DFT (r2SCAN) run on B3 O6 Sb1 [#5] finished: rms displacement of Sb along the a axis at 298 K = 0.075 Å, rms displacement of Sb along the b axis at 298 K = 0.078 Å, rms displacement of Sb along c at 298 K = 0.085 Å, rms displacement of B along the a axis at 298 K = 0.071 Å, rms displacement of B along the b axis at 298 K = 0.092 Å, rms displacement of B along c at 298 K = 0.072 Å
r2SCAN+U run on Ag1 Co1 F6 Rh1 [#149] finished: rms displacement of Ag along c at 298 K = 0.107 Å, u_rms of Ag perpendicular to c at 298 K = 0.125 Å, rms displacement of Co along c at 298 K = 0.140 Å, u_rms of Co perpendicular to c at 298 K = 0.096 Å, rms displacement of Rh along c at 298 K = 0.120 Å, u_rms of Rh perpendicular to c at 298 K = 0.091 Å
DFT (r2SCAN) run on Al4GeS7 [Pmn21] finished: rms displacement of Al along the a axis at 298 K = 0.107 Å, rms displacement of Al along the b axis at 298 K = 0.107 Å, rms displacement of Al along c at 298 K = 0.110 Å, rms displacement of Ge along the a axis at 298 K = 0.133 Å, rms displacement of Ge along the b axis at 298 K = 0.133 Å, rms displacement of Ge along c at 298 K = 0.111 Å
DFT (r2SCAN) run on Al1 As2 Li1 O7 [#5] finished: rms displacement of Li along the a axis at 298 K = 0.176 Å, rms displacement of Li along the b axis at 298 K = 0.099 Å, rms displacement of Li along c at 298 K = 0.200 Å, rms displacement of Al along the a axis at 298 K = 0.071 Å, rms displacement of Al along the b axis at 298 K = 0.064 Å, rms displacement of Al along c at 298 K = 0.065 Å
r2SCAN+U run on FeP3O11 [C2/c] finished: rms displacement of Fe along the a axis at 298 K = 0.090 Å, rms displacement of Fe along the b axis at 298 K = 0.101 Å, rms displacement of Fe along c at 298 K = 0.090 Å, rms displacement of P along the a axis at 298 K = 0.089 Å, rms displacement of P along the b axis at 298 K = 0.099 Å, rms displacement of P along c at 298 K = 0.094 Å
r2SCAN+rVV10 run on As1 Se3 Tl3 [#160] finished: rms displacement of Tl along c at 298 K = 0.234 Å, u_rms of Tl perpendicular to c at 298 K = 0.174 Å, rms displacement of As along c at 298 K = 0.129 Å, u_rms of As perpendicular to c at 298 K = 0.148 Å, rms displacement of Se along c at 298 K = 0.221 Å, u_rms of Se perpendicular to c at 298 K = 0.145 Å
DFT (r2SCAN) run on LiNd2IrO6 [P21/c] finished: rms displacement of Li along the a axis at 298 K = 0.124 Å, rms displacement of Li along the b axis at 298 K = 0.127 Å, rms displacement of Li along c at 298 K = 0.107 Å, rms displacement of Nd along the a axis at 298 K = 0.081 Å, rms displacement of Nd along the b axis at 298 K = 0.073 Å, rms displacement of Nd along c at 298 K = 0.075 Å
DFT (r2SCAN) run on ZnTaNbO6 [P21212] finished: rms displacement of Nb along the a axis at 298 K = 0.058 Å, rms displacement of Nb along the b axis at 298 K = 0.060 Å, rms displacement of Nb along c at 298 K = 0.061 Å, rms displacement of O along the a axis at 298 K = 0.074 Å, rms displacement of O along the b axis at 298 K = 0.077 Å, rms displacement of O along c at 298 K = 0.077 Å
r2SCAN+rVV10 run on Cd1 Hg1 S2 [#156] finished: rms displacement of Hg along c at 298 K = 0.186 Å, u_rms of Hg perpendicular to c at 298 K = 0.191 Å, rms displacement of Cd along c at 298 K = 0.151 Å, u_rms of Cd perpendicular to c at 298 K = 0.141 Å, rms displacement of S along c at 298 K = 0.136 Å, u_rms of S perpendicular to c at 298 K = 0.136 Å
DFT (r2SCAN) run on Au1 Cu1 F6 [#14] finished: rms displacement of Cu along the a axis at 298 K = 0.080 Å, rms displacement of Cu along the b axis at 298 K = 0.078 Å, rms displacement of Cu along c at 298 K = 0.081 Å, rms displacement of Au along the a axis at 298 K = 0.077 Å, rms displacement of Au along the b axis at 298 K = 0.076 Å, rms displacement of Au along c at 298 K = 0.078 Å
DFT (r2SCAN) run on Au1 F4 [#43] finished: rms displacement of Au along the a axis at 298 K = 0.107 Å, rms displacement of Au along the b axis at 298 K = 0.101 Å, rms displacement of Au along c at 298 K = 0.129 Å, rms displacement of F along the a axis at 298 K = 0.160 Å, rms displacement of F along the b axis at 298 K = 0.157 Å, rms displacement of F along c at 298 K = 0.153 Å
DFT (r2SCAN) run on Cu2 S2 Se2 Si1 Zn1 [#5] finished: rms displacement of Cu along the a axis at 298 K = 0.118 Å, rms displacement of Cu along the b axis at 298 K = 0.123 Å, rms displacement of Cu along c at 298 K = 0.123 Å, rms displacement of Zn along the a axis at 298 K = 0.111 Å, rms displacement of Zn along the b axis at 298 K = 0.107 Å, rms displacement of Zn along c at 298 K = 0.106 Å
DFT (r2SCAN) run on NaGeTaO5 [C2/c] finished: rms displacement of Na along the a axis at 298 K = 0.145 Å, rms displacement of Na along the b axis at 298 K = 0.096 Å, rms displacement of Na along c at 298 K = 0.221 Å, rms displacement of Ge along the a axis at 298 K = 0.069 Å, rms displacement of Ge along the b axis at 298 K = 0.063 Å, rms displacement of Ge along c at 298 K = 0.074 Å
DFT (r2SCAN) run on As1 Cu1 In2 S2 [#119] finished: rms displacement of S along c at 298 K = 0.110 Å, u_rms of S perpendicular to c at 298 K = 0.103 Å
DFT (r2SCAN) run on C4 Hg1 N4 Se4 Zn1 [#82] finished: rms displacement of Hg along c at 298 K = 0.216 Å, u_rms of Hg perpendicular to c at 298 K = 0.174 Å, rms displacement of Zn along c at 298 K = 0.196 Å, u_rms of Zn perpendicular to c at 298 K = 0.174 Å, rms displacement of C along c at 298 K = 0.194 Å, u_rms of C perpendicular to c at 298 K = 0.177 Å
r2SCAN+rVV10 run on ZnInGaTe2Se2 [P1] finished: rms displacement of Zn along the a axis at 298 K = 0.123 Å, rms displacement of Zn along the b axis at 298 K = 0.123 Å, rms displacement of Zn along c at 298 K = 0.120 Å, rms displacement of In along the a axis at 298 K = 0.113 Å, rms displacement of In along the b axis at 298 K = 0.113 Å, rms displacement of In along c at 298 K = 0.115 Å